Calculated properties

[RPBE on rescaled r2SCAN geometries] RhAl (#221), isolated [111] wire in vacuum, 1.33 nm in diameter,, 54 atoms per repeat, as Al27Rh27, 300 K, current along the wire (remark: not checked against measurements): ballistic conductance = 5.86 G₀, area-normalized ballistic conductance = 0.319 ×10¹⁵ S/m², Sharvin conductance per unit area relative to the bulk value = 0.749, σ/σ_bulk in the constant relaxation time approximation with τ = τ_bulk = 0.245
[PBEsol] Co (P63/mmc), free-standing 0.93 nm diameter [10-10] nanowire, 28 atoms per repeat, 300 K, current along the wire (remark: not checked against measurements): ballistic conductance for a Fermi level shift of -0.2 eV = 7.04 G₀, ballistic conductance for a Fermi level shift of -0.1 eV = 7.37 G₀, ballistic conductance for a Fermi level shift of +0.1 eV = 7.68 G₀, ballistic conductance for a Fermi level shift of +0.2 eV = 7.68 G₀
[r2SCAN] MoSi₂ (#139), isolated [100] wire in vacuum, 1.26 nm in diameter,, 30 atoms per repeat, as Mo10Si20, 300 K, current along the wire (remark: not checked against measurements): ballistic conductance = 5.32 G₀, area-normalized ballistic conductance = 0.329 ×10¹⁵ S/m², Sharvin conductance per unit area relative to the bulk value = 3.04, σ/σ_bulk in the constant relaxation time approximation with τ = τ_bulk = 1.66
[PBEsol on rescaled r2SCAN geometries] W (#229), isolated [100] wire in vacuum, 0.62 nm in diameter,, 6 atoms per repeat, 300 K, current along the wire (remark: not checked against measurements; very sensitive to the Fermi level): ballistic conductance for a Fermi level shift of -0.2 eV = 9.08 G₀, ballistic conductance for a Fermi level shift of -0.1 eV = 9.22 G₀, ballistic conductance for a Fermi level shift of +0.1 eV = 1.66 G₀, ballistic conductance for a Fermi level shift of +0.2 eV = 3.17 G₀
[PBEsol + non-self-consistent spin-orbit coupling on rescaled r2SCAN geometries] WC (#187), isolated [101̄0] wire in vacuum, 0.97 nm in diameter,, 36 atoms per repeat, as W18C18, 300 K, current along the wire (remark: not checked against measurements; a slightly lower magnetic state may exist): ballistic conductance = 2.24 G₀, area-normalized ballistic conductance = 0.235 ×10¹⁵ S/m², Sharvin conductance per unit area relative to the bulk value = 0.788, σ/σ_bulk in the constant relaxation time approximation with τ = τ_bulk = 0.186
[PBEsol on rescaled r2SCAN geometries] PtSi (#62), isolated [100] wire in vacuum, 0.74 nm in diameter,, 16 atoms per repeat, as Pt8Si8, 300 K, current along the wire (remark: not checked against measurements; partly reconstructed from the ideal cut; gapped, so only thermal carriers conduct and the value is very unsure): ballistic conductance = 0.275 G₀, area-normalized ballistic conductance = 0.0500 ×10¹⁵ S/m², Sharvin conductance per unit area relative to the bulk value = 0.111, σ/σ_bulk in the constant relaxation time approximation with τ = τ_bulk = 0.0216
[PBEsol on rescaled r2SCAN geometries] TiSi₂ (#70), isolated [100] wire in vacuum, 0.47 nm in diameter,, with a the shortest axis and c the longest, 6 atoms per repeat, as Ti2Si4, 300 K, current along the wire (remark: not checked against measurements; partly reconstructed from the ideal cut; another spin state competes): ballistic conductance = 0.991 G₀, area-normalized ballistic conductance = 0.441 ×10¹⁵ S/m², Sharvin conductance per unit area relative to the bulk value = 0.656, σ/σ_bulk in the constant relaxation time approximation with τ = τ_bulk = 0.237, ratio of majority-spin to total ballistic conductance = 100 %
[RPBE on rescaled r2SCAN geometries] IrAl (#221), isolated [100] wire in vacuum, 0.96 nm in diameter,, 16 atoms per repeat, as Al8Ir8, 300 K, current along the wire (remark: not checked against measurements): ballistic conductance for a Fermi level shift of -0.2 eV = 8.97 G₀, ballistic conductance for a Fermi level shift of -0.1 eV = 8.89 G₀, ballistic conductance for a Fermi level shift of +0.1 eV = 6.65 G₀, ballistic conductance for a Fermi level shift of +0.2 eV = 6.69 G₀
[r2SCAN] NbP (I41md), free-standing 0.78 nm diameter [100] nanowire, 10 atoms per repeat, as Nb5P5, 300 K, current along the wire (remark: not checked against measurements): ballistic conductance = 3.37 G₀, area-normalized ballistic conductance = 0.544 ×10¹⁵ S/m², Sharvin conductance per unit area relative to the bulk value = 9.01, σ/σ_bulk in the constant relaxation time approximation with τ = τ_bulk = 7.67
[PBEsol on rescaled r2SCAN geometries] RuSi (Pm-3m), free-standing 0.81 nm diameter [100] nanowire, 12 atoms per repeat, as Ru6Si6, 300 K, current along the wire (remark: not checked against measurements; functionals differ widely on its moments; its moments gain little, and may vanish with more k-points): ballistic conductance for a Fermi level shift of -0.2 eV = 5.30 G₀, ballistic conductance for a Fermi level shift of -0.1 eV = 6.90 G₀, ballistic conductance for a Fermi level shift of +0.1 eV = 5.22 G₀, ballistic conductance for a Fermi level shift of +0.2 eV = 5.09 G₀
[PBEsol on rescaled r2SCAN geometries] CoSi₂ (#225), isolated [100] wire in vacuum, 1.04 nm in diameter,, 36 atoms per repeat, as Co12Si24, 300 K, current along the wire (remark: not checked against measurements): ballistic conductance = 4.77 G₀, area-normalized ballistic conductance = 0.436 ×10¹⁵ S/m², Sharvin conductance per unit area relative to the bulk value = 0.542, σ/σ_bulk in the constant relaxation time approximation with τ = τ_bulk = 0.188, ratio of majority-spin to total ballistic conductance = 46 %
[RPBE on rescaled r2SCAN geometries] Cu (#225), isolated [110] wire in vacuum, 0.63 nm in diameter,, 7 atoms per repeat, 300 K, current along the wire (remark: not checked against measurements): ballistic conductance = 5.95 G₀, area-normalized ballistic conductance = 1.38 ×10¹⁵ S/m², Sharvin conductance per unit area relative to the bulk value = 1.23, σ/σ_bulk in the constant relaxation time approximation with τ = τ_bulk = 1.15
[r2SCAN] Ta (#229), isolated [110] wire in vacuum, 1.33 nm in diameter,, 36 atoms per repeat, 300 K, current along the wire (remark: not checked against measurements; magnetic here, unlike the bulk, perhaps spuriously; functionals differ widely on its moments; the k-mesh may miscount a channel): ballistic conductance for a Fermi level shift of -0.2 eV = 10.6 G₀, ballistic conductance for a Fermi level shift of -0.1 eV = 9.85 G₀, ballistic conductance for a Fermi level shift of +0.1 eV = 12.0 G₀, ballistic conductance for a Fermi level shift of +0.2 eV = 11.9 G₀
[PBEsol on rescaled r2SCAN geometries] NiSi (#62), isolated [100] wire in vacuum, 0.64 nm in diameter,, 14 atoms per repeat, as Ni7Si7, 300 K, current along the wire (remark: not checked against measurements; partly reconstructed from the ideal cut; functionals differ widely on its moments): ballistic conductance for a Fermi level shift of -0.2 eV = 1.23 G₀, ballistic conductance for a Fermi level shift of -0.1 eV = 1.27 G₀, ballistic conductance for a Fermi level shift of +0.1 eV = 1.05 G₀, ballistic conductance for a Fermi level shift of +0.2 eV = 1.00 G₀
[r2SCAN] Nb (Im-3m), free-standing 0.79 nm diameter [100] nanowire, 9 atoms per repeat, 300 K, current along the wire (remark: not checked against measurements; magnetic here, unlike the bulk, perhaps spuriously; functionals differ widely on its moments; another spin state competes; the k-mesh may miscount a channel): ballistic conductance for a Fermi level shift of -0.2 eV = 8.59 G₀, ballistic conductance for a Fermi level shift of -0.1 eV = 8.67 G₀, ballistic conductance for a Fermi level shift of +0.1 eV = 10.3 G₀, ballistic conductance for a Fermi level shift of +0.2 eV = 13.4 G₀
[r2SCAN] NiSi₂ (#225), isolated [110] wire in vacuum, 1.02 nm in diameter,, 24 atoms per repeat, as Ni8Si16, 300 K, current along the wire (remark: not checked against measurements): ballistic conductance for a Fermi level shift of -0.2 eV = 5.89 G₀, ballistic conductance for a Fermi level shift of -0.1 eV = 5.79 G₀, ballistic conductance for a Fermi level shift of +0.1 eV = 6.38 G₀, ballistic conductance for a Fermi level shift of +0.2 eV = 6.28 G₀
[r2SCAN] NbSi₂ (#180), isolated [21̄1̄0] wire in vacuum, 0.84 nm in diameter,, 18 atoms per repeat, as Nb6Si12, 300 K, current along the wire (remark: not checked against measurements; partly reconstructed from the ideal cut): ballistic conductance = 3.60 G₀, area-normalized ballistic conductance = 0.508 ×10¹⁵ S/m², Sharvin conductance per unit area relative to the bulk value = 1.42, σ/σ_bulk in the constant relaxation time approximation with τ = τ_bulk = 1.61
[RPBE on rescaled r2SCAN geometries] WSi₂ (#139), isolated [001] wire in vacuum, 1.03 nm in diameter,, 48 atoms per repeat, as W16Si32, 300 K, current along the wire (remark: not checked against measurements): ballistic conductance = 6.13 G₀, area-normalized ballistic conductance = 0.564 ×10¹⁵ S/m², Sharvin conductance per unit area relative to the bulk value = 3.96, σ/σ_bulk in the constant relaxation time approximation with τ = τ_bulk = 2.21
[RPBE on rescaled r2SCAN geometries] MoP (#187), isolated [0001] wire in vacuum, 0.96 nm in diameter,, 16 atoms per repeat, as Mo8P8, 300 K, current along the wire (remark: not checked against measurements; functionals differ widely on its moments): ballistic conductance for a Fermi level shift of -0.2 eV = 6.23 G₀, ballistic conductance for a Fermi level shift of -0.1 eV = 5.99 G₀, ballistic conductance for a Fermi level shift of +0.1 eV = 3.86 G₀, ballistic conductance for a Fermi level shift of +0.2 eV = 5.53 G₀
[PBEsol + non-self-consistent spin-orbit coupling on rescaled r2SCAN geometries] Os (P63/mmc), free-standing 0.87 nm diameter [10-10] nanowire, 20 atoms per repeat, 300 K, current along the wire (remark: not checked against measurements; functionals differ widely on its moments): ballistic conductance for a Fermi level shift of -0.2 eV = 3.30 G₀, ballistic conductance for a Fermi level shift of -0.1 eV = 4.56 G₀, ballistic conductance for a Fermi level shift of +0.1 eV = 4.99 G₀, ballistic conductance for a Fermi level shift of +0.2 eV = 4.94 G₀
[r2SCAN] Ru (#194), isolated [21̄1̄0] wire in vacuum, 1.21 nm in diameter,, 23 atoms per repeat, 300 K, current along the wire (remark: not checked against measurements; magnetic here, unlike the bulk, perhaps spuriously; functionals differ widely on its moments; its moments gain little, and may vanish with more k-points): ballistic conductance = 21.0 G₀, area-normalized ballistic conductance = 1.41 ×10¹⁵ S/m², Sharvin conductance per unit area relative to the bulk value = 0.970, σ/σ_bulk in the constant relaxation time approximation with τ = τ_bulk = 0.596, ratio of majority-spin to total ballistic conductance = 50 %
[PBEsol on rescaled r2SCAN geometries] Rh (#225), isolated [110] wire in vacuum, 0.44 nm in diameter,, 3 atoms per repeat, 300 K, current along the wire (remark: not checked against measurements; the relaxation wasn't fully converged): ballistic conductance for a Fermi level shift of -0.2 eV = 4.64 G₀, ballistic conductance for a Fermi level shift of -0.1 eV = 3.70 G₀, ballistic conductance for a Fermi level shift of +0.1 eV = 5.28 G₀, ballistic conductance for a Fermi level shift of +0.2 eV = 5.51 G₀
[r2SCAN] RuAl (#221), isolated [111] wire in vacuum, 0.81 nm in diameter,, 20 atoms per repeat, as Al10Ru10, 300 K, current along the wire (remark: not checked against measurements; magnetic here, unlike the bulk, perhaps spuriously; functionals differ widely on its moments; another spin state competes; very sensitive to the Fermi level): ballistic conductance = 2.44 G₀, area-normalized ballistic conductance = 0.369 ×10¹⁵ S/m², Sharvin conductance per unit area relative to the bulk value = 0.266, σ/σ_bulk in the constant relaxation time approximation with τ = τ_bulk = 0.102, ratio of majority-spin to total ballistic conductance = 53 %
[r2SCAN] TiN (#225), isolated [110] wire in vacuum, 0.49 nm in diameter,, 6 atoms per repeat, as Ti3N3, 300 K, current along the wire (remark: not checked against measurements; magnetic here, unlike the bulk, perhaps spuriously): ballistic conductance = 1.16 G₀, area-normalized ballistic conductance = 0.471 ×10¹⁵ S/m², Sharvin conductance per unit area relative to the bulk value = 0.375, σ/σ_bulk in the constant relaxation time approximation with τ = τ_bulk = 0.238, ratio of majority-spin to total ballistic conductance = 56 %
[r2SCAN] TiAl (#123), isolated [110] wire in vacuum, 0.6 nm in diameter,, indices of the four-atom cell, 5 atoms per repeat, as Al3Ti2, 300 K, current along the wire (remark: not checked against measurements; magnetic here, unlike the bulk, perhaps spuriously; another spin state competes): ballistic conductance = 2.57 G₀, area-normalized ballistic conductance = 0.696 ×10¹⁵ S/m², Sharvin conductance per unit area relative to the bulk value = 0.828, σ/σ_bulk in the constant relaxation time approximation with τ = τ_bulk = 0.722, ratio of majority-spin to total ballistic conductance = 58 %
[PBEsol on rescaled r2SCAN geometries] Ru2Si (Pnma), free-standing 0.45 nm diameter [010] nanowire, 5 atoms per repeat, as Ru3Si2, 300 K, current along the wire (remark: not checked against measurements): ballistic conductance for a Fermi level shift of -0.2 eV = 1.59 G₀, ballistic conductance for a Fermi level shift of -0.1 eV = 1.72 G₀, ballistic conductance for a Fermi level shift of +0.1 eV = 2.56 G₀, ballistic conductance for a Fermi level shift of +0.2 eV = 2.32 G₀
[RPBE on rescaled r2SCAN geometries] PtAl (#198), isolated [111] wire in vacuum, 0.75 nm in diameter,, 26 atoms per repeat, as Al13Pt13, 300 K, current along the wire (remark: not checked against measurements; partly reconstructed from the ideal cut; very sensitive to the Fermi level): ballistic conductance for a Fermi level shift of -0.2 eV = 1.62 G₀, ballistic conductance for a Fermi level shift of -0.1 eV = 0.801 G₀, ballistic conductance for a Fermi level shift of +0.1 eV = 2.20 G₀, ballistic conductance for a Fermi level shift of +0.2 eV = 2.22 G₀
[r2SCAN] TaAs (#109), isolated [100] wire in vacuum, 0.44 nm in diameter,, 3 atoms per repeat, as TaAs2, 300 K, current along the wire (remark: not checked against measurements; the relaxation wasn't fully converged; magnetic here, unlike the bulk, perhaps spuriously): ballistic conductance for a Fermi level shift of -0.2 eV = 2.13 G₀, ballistic conductance for a Fermi level shift of -0.1 eV = 2.00 G₀, ballistic conductance for a Fermi level shift of +0.1 eV = 1.64 G₀, ballistic conductance for a Fermi level shift of +0.2 eV = 1.11 G₀
[r2SCAN] TiSi (#62), isolated [010] wire in vacuum, 0.85 nm in diameter,, 14 atoms per repeat, as Ti7Si7, 300 K, current along the wire (remark: not checked against measurements; magnetic here, unlike the bulk, perhaps spuriously): ballistic conductance for a Fermi level shift of -0.2 eV = 2.29 G₀, ballistic conductance for a Fermi level shift of -0.1 eV = 3.47 G₀, ballistic conductance for a Fermi level shift of +0.1 eV = 2.18 G₀, ballistic conductance for a Fermi level shift of +0.2 eV = 2.30 G₀
[PBEsol on rescaled r2SCAN geometries] Mo₃Si (#223), isolated [100] wire in vacuum, 0.48 nm in diameter,, 6 atoms per repeat, as Mo4Si2, 300 K, current along the wire (remark: not checked against measurements): ballistic conductance for a Fermi level shift of -0.2 eV = 3.46 G₀, ballistic conductance for a Fermi level shift of -0.1 eV = 0.649 G₀, ballistic conductance for a Fermi level shift of +0.1 eV = 0.655 G₀, ballistic conductance for a Fermi level shift of +0.2 eV = 2.47 G₀
[RPBE on rescaled r2SCAN geometries] Ir (#225), isolated [110] wire in vacuum, 1.69 nm in diameter,, 43 atoms per repeat, 300 K, current along the wire (remark: not checked against measurements; the k-mesh may miscount a channel): ballistic conductance = 45.7 G₀, area-normalized ballistic conductance = 1.54 ×10¹⁵ S/m², Sharvin conductance per unit area relative to the bulk value = 0.773, σ/σ_bulk in the constant relaxation time approximation with τ = τ_bulk = 0.448
[r2SCAN] Al3Sc (Pm-3m), free-standing 2.16 nm diameter [100] nanowire, 88 atoms per repeat, as Al66Sc22, 300 K, current along the wire (remark: not checked against measurements; the k-mesh may miscount a channel): ballistic conductance for a Fermi level shift of -0.2 eV = 20.0 G₀, ballistic conductance for a Fermi level shift of -0.1 eV = 17.4 G₀, ballistic conductance for a Fermi level shift of +0.1 eV = 18.7 G₀, ballistic conductance for a Fermi level shift of +0.2 eV = 18.5 G₀